TiN(111) with a monolayer of O occupying the next N sites and an H:O ratio of 1:3 in that layer, versus amorphous SiO2 with 4.1 OH per nm², initial uptake of trimethylaluminium with no inhibitor, precursor pressure of 10 Pa by transition-state theory on rev-vdW-DF2//r2SCAN+rVV10 (no better than guessing on published processes) (remark: this method missed its lab check on sticking probabilities; first steps on ideal surfaces, not a film's selectivity; one patch of a glass that a learned potential made; the slab has a lower form; this approach missed its lab check on selectivity) => log₁₀ of the uptake-rate ratio of oxidized TiN to SiO2 at 150 °C 0.0, log₁₀ of the uptake-rate ratio of oxidized TiN to SiO2 at 250 °C 0.0, log₁₀ of the uptake-rate ratio of oxidized TiN to SiO2 at 350 °C 0.0